When the Co(CH2CHCH2)(CO)3 + TiCl4 → CoCl(CO)3 + Ti(CH2CHCH2)Cl3 ligand-exchange transition state in the gas phase (step 2 of 2 along the singlet reaction coordinate) is calculated with ωB97X-D3(BJ), the d(Co–C) for the bond broken by the reaction is 3.07 Å, the Mayer bond index of the Co-C bond that the reaction cleaves is 0.11, the d(Ti–Cl) for the bond broken by the reaction is 2.49 Å, the Mayer bond index of the Ti-Cl bond that the reaction cleaves is 0.54, the d(Co–Cl) for the bond formed by the reaction is 2.24 Å and the Mayer bond index of the Co-Cl bond that the reaction creates is 0.65.
We ran ωB97X-D3(BJ) on the product complex of the gas-phase ligand exchange Co(CH2CHCH2)(CO)3 + SiH(CH3)3 → CoH(CO)3 + Si(CH2CHCH2)(CH3)3 (singlet) and found that its d(Co–C) for the bond broken by the reaction is 2.07 Å, its Mayer bond index of the Co-C bond that the reaction cleaves is 1.16, its d(Si–H) for the bond broken by the reaction is 4.70 Å, its Mayer bond index of the Si-H bond that the reaction cleaves is 0.00, its d(Co–H) for the bond formed by the reaction is 1.47 Å and its Mayer bond index of the Co-H bond that the reaction creates is 0.75.